DFT results

LaPdZn2 (Cmcm) | r2SCAN | states at the Fermi level: 0.45 per eV per atom
Mn8O13F3 (P1) | r²SCAN+U | states at the Fermi level: 0.051 per eV per atom
LaGdTl6 (P4/mmm) | r2SCAN | states at the Fermi level: 0.51 per eV per atom
BaRhZn2 (Cmcm) | r2SCAN | states at the Fermi level: 0.63 per eV per atom
Sr2PdGa7 (P-4m2) | r2SCAN | states at the Fermi level: 0.31 per eV per atom
La2Fe2B2C (C2/m) | r2SCAN | states at the Fermi level: 0.52 per eV per atom
Fe5GaP (P4/mmm) | r2SCAN | states at the Fermi level: 0.52 per eV per atom
Na2PuZr2Te6 (C2/m) | r²SCAN+rVV10 | states at the Fermi level: 0.43 per eV per atom
CeCr4Al8 (I4/mmm) | r2SCAN | states at the Fermi level: 0.35 per eV per atom
Pt2Ag5Au4 (P2/m) | r2SCAN | states at the Fermi level: 0.31 per eV per atom
LaPd4In2Ga (R-3m) | r2SCAN | states at the Fermi level: 0.48 per eV per atom
Ag3Zn2Ga6 (R-3m) | r2SCAN | states at the Fermi level: 0.30 per eV per atom
Ca2Pt2Bi (C2/c) | r2SCAN | states at the Fermi level: 0.40 per eV per atom
Ti5Mn4Ru (P4/mmm) | r2SCAN | states at the Fermi level: 0.76 per eV per atom
PtCuZn4 (C2/m) | r2SCAN | states at the Fermi level: 0.28 per eV per atom
Sr3CaSn16 (Imm2) | r2SCAN | states at the Fermi level: 0.52 per eV per atom